Computed values

DFT-r2SCAN run on inverse spinel In2MgO4 (space group P4122), 300 K finished: κL = 15 W/m-K, isotopically pure lattice thermal conductivity = 15 W/m-K, lattice contribution to the thermal conductivity with 100 nm grains = 5.5 W/m-K, lattice thermal diffusivity = 5.7 mm²/s, heat capacity at constant volume (Cv) = 2.58 MJ/(m³ K), heat-capacity-weighted anharmonic linewidth-to-frequency ratio in percent = 1.2
DFT-r2SCAN run on tetragonal CdMg14O16Zn (space group P4/mmm), 300 K finished: κL = 16 W/m-K, isotopically pure lattice thermal conductivity = 16 W/m-K, lattice contribution to the thermal conductivity with 100 nm grains = 7.5 W/m-K, lattice thermal diffusivity = 4.8 mm²/s, heat capacity at constant volume (Cv) = 3.28 MJ/(m³ K), heat-capacity-weighted anharmonic linewidth-to-frequency ratio in percent = 1.3
r2SCAN+U run on beta-NiO4U, 300 K finished: a-axis phonon thermal conductivity κph = 7.3 W/m-K, LTC along the b-axis = 7.3 W/m-K, κL,c = 5.9 W/m-K
DFT-r2SCAN run on orthorhombic CuO3Sr2 (space group Immm), 600 K finished: a-axis phonon thermal conductivity κph = 3.6 W/m-K, LTC along the b-axis = 4.9 W/m-K, κL,c = 4.3 W/m-K
r2SCAN+rVV10 run on triclinic Ga2MgSe2Te2 (space group P1), 300 K finished: a-axis phonon thermal conductivity κph = 4.3 W/m-K, LTC along the b-axis = 4.6 W/m-K, κL,c = 6.3 W/m-K
r2SCAN+rVV10 run on orthorhombic BiInTe (space group Pnma), 600 K finished: a-axis phonon thermal conductivity κph = 0.92 W/m-K, LTC along the b-axis = 1.9 W/m-K, κL,c = 0.55 W/m-K
DFT-r2SCAN run on monoclinic BiO4Te (space group C2), 600 K finished: κL = 0.93 W/m-K, isotopically pure lattice thermal conductivity = 0.93 W/m-K, lattice contribution to the thermal conductivity with 100 nm grains = 0.92 W/m-K, lattice thermal diffusivity = 0.34 mm²/s, heat capacity at constant volume (Cv) = 2.77 MJ/(m³ K), heat-capacity-weighted anharmonic linewidth-to-frequency ratio in percent = 7.8
r2SCAN+rVV10 run on Ho(OH)2Cl (space group P21/m), at 300 K finished: a-axis phonon thermal conductivity κph = 5.0 W/m-K, LTC along the b-axis = 7.9 W/m-K, κL,c = 3.5 W/m-K